First-principles data

PBEsol on r²SCAN+rVV10 geometries gives a perovskite (BaTiO₃)_8 cell with 1 O missing and Er occupying 2 of the Ti positions (most favorable arrangement found, cell and ions relaxed, space group P1, referred to pseudo-cubic axes a ≤ b ≤ c) (remark: not checked against measurements) a mean Born dynamical charge of barium in the a direction of 2.72 e, a mean barium dynamical effective charge along the b axis of 2.73 e, an average c-axis Born charge of barium of 2.85 e, a mean Born dynamical charge of erbium in the a direction of 4.70 e, a mean erbium dynamical effective charge along the b axis of 4.72 e and an average c-axis Born charge of erbium of 4.91 e.